Simulation summary

NbVO4 (Cmmm), +1.5% uniaxial strain along [001] by DFT (PBEsol) => volume per atom 11 Å^3/atom